r²SCAN+rVV10 gives a substrate-free HfO<sub>2</sub> film 16 cation layers thick, cut parallel to the (100) plane of the tetragonal P42/nmc crystal (indexed with a = 3.6 Å, b = 3.6 Å, c = 5.2 Å, no adsorbates) (remark: not checked against measurements) an avg. bond length (cation layer no. 7 from the surface, top/bottom avg.) of 2.138 angstrom and an avg. bond length (cation layer no. 8 from the surface, top/bottom avg.) of 2.142 angstrom.